DFT results

optB88-vdW//r2SCAN+rVV10 run on a-SiO₂ with a surface OH coverage of 4.1 per nm², methanesulfonic acid adsorbed, in-plane cell area 1.45 nm² (remark: not checked against measurements; one patch of a glass that a learned potential made; the slab has a lower form) finished: molecular adsorption energy (negative if bound) = -1.35 eV
rev-vdW-DF2//r2SCAN+rVV10 run on bare Ru(0001) surface, RuO4 adsorbed on a full inhibitor layer of pyridine (bound by pyridine → pyridine*; 2.5 per nm²), in-plane cell area 1.57 nm² (remark: not checked against measurements) finished: molecular adsorption energy (negative if bound) = -2.32 eV
rev-vdW-DF2//r2SCAN+rVV10 run on bare W(110), methoxo(methyl)bis(methylcyclopentadienyl)hafnium adsorbed on a full inhibitor layer of 3-hexyne (bound by hexyne → C6H9* + ½ H2; 3.4 per nm²), less one molecule per cell,, 1.48 nm² cell (remark: not checked against measurements) finished: molecular adsorption energy (negative if bound) = -0.83 eV
r2SCAN+rVV10 run on a-HfO₂ with a surface OH coverage of 6.7 per nm², H2O adsorbed on a full inhibitor layer of hexamethyldisilazane (bound by SiMe3(NHSiMe3) + H* → SiC3H9* + SiC3H11N; 2.5 per nm²), in-plane cell area 1.19 nm² (remark: this method missed its lab check on layers' densities and losses; one patch of a glass that a learned potential made) finished: molecular adsorption energy (negative if bound) = -1.01 eV
optB88-vdW//r2SCAN+rVV10 run on bare Mo(110) surface, bis(ethylcyclopentadienyl)ruthenium adsorbed on a full inhibitor layer of acetylacetone (enol) (bound by Hacac → C5H7O2* + ½ H2; 3.3 per nm²), less one molecule per cell,, in-plane cell area 1.54 nm² (remark: not checked against measurements) finished: molecular adsorption energy (negative if bound) = -0.98 eV
HSE06-D3(BJ)//r2SCAN+rVV10 run on amorphous Si3N4 with 4.3 NH2 and 4.3 NH per nm², tetrakis(dimethylamido)hafnium adsorbed on a full inhibitor layer of methanesulfonic acid (bound by MeSO3H + NH2* → CH3SO3* + NH3; 3.4 per nm²), less one molecule per cell,, 1.16 nm² cell (remark: not checked against measurements; one patch of a glass that a learned potential made; the slab has a lower form) finished: molecular adsorption energy (negative if bound) = -1.05 eV
r2SCAN+rVV10 run on amorphous Al2O3 with 7.2 OH per nm², Mo(CO)6 adsorbed on a full inhibitor layer of 1,2,4-triazole (bound by triazole + OH* → C2H2N3* + H2O; 2.7 per nm²), 1.11 nm² cell (remark: not checked against measurements; one patch of a glass that a learned potential made; the slab has a lower form) finished: molecular adsorption energy (negative if bound) = -0.79 eV
RPBE//r2SCAN+rVV10 run on bare TiN(100), benzotriazole adsorbed, 1.16 nm² cell (remark: not checked against measurements) finished: molecular adsorption energy (negative if bound) = 0.22 eV
r2SCAN+rVV10 run on bare Cu(111), RuO4 adsorbed on a full inhibitor layer of acetic acid (bound by AcOH → C2H3O2* + ½ H2; 6.7 per nm²), less one molecule per cell,, 1.48 nm² cell (remark: not checked against measurements; the inhibitors move aside, over an unknown barrier) finished: molecular adsorption energy (negative if bound) = -2.45 eV